tungsten-containing Σ = 7 (321)[-111] symmetrical tilt boundary in face-centred cubic Rh, substituted for Rh, areal solute concentration 3.7 atoms/nm² / r2SCAN (remark: the solute's site lies off the boundary plane) / shortest W-Rh distance: 2.60 Å / Bader charge of the W solute: 1.15 e / expansion normal to the boundary, relative to the clean one: 0.03 Å